Computed values

Calculations on the reaction O-H* + SiH3(nBu) → O-SiH2(nBu)* + H2 (SiH3(nBu) = butylsilane) on amorphous HfO2 with 6.7 OH/nm² (surface cell area 1.19 nm²) with rev-vdW-DF2//r2SCAN+rVV10 (remark: not checked against measurements; one patch of a glass that a learned potential made) yield a reaction energy to the adsorbed products, relative to the separated reactants of -1.24 eV, a reaction energy including product desorption, relative to the separated reactants of -1.16 eV, a net reaction energy with reactants and products at infinite separation and the surface annealed of -1.28 eV and a by-product desorption energy of 0.08 eV.